DFT results

## sodium yttrium silver bromide (Na2YAgBr6) (R3)
DFT (PBEsol) results
density: 3.895 g/cm³
mean distance to the nearest neighbour: 2.815 Å
lattice constant a: 7.082 Å
lattice constant c: 21.26 Å
mean distance from Br to its nearest neighbour: 2.785 Å

## silver manganese lead telluride (Ag2MnPbTe4) (I-42m)
DFT (r2SCAN) results
density: 6.094 g/cm³
mean distance to the nearest neighbour: 2.746 Å
lattice constant a: 6.431 Å
lattice constant c: 13.02 Å
mean distance from the Mn site to its 4 nearest neighbours: 2.691 Å

## Sr2AuN (R-3m)
DFT (r2SCAN) results
density: 6.591 g/cm³
mean distance to the nearest neighbour: 2.781 Å
lattice constant a: 3.885 Å
lattice constant c: 22.33 Å
mean distance from the Sr site to its 3 nearest neighbours: 2.621 Å

## intermetallic LiHfRhSn (F-43m)
DFT (r2SCAN) results
density: 10.31 g/cm³
mean distance to the nearest neighbour: 2.771 Å
lattice constant a: 6.400 Å
mean distance from the Sn site to its 8 nearest neighbours: 2.771 Å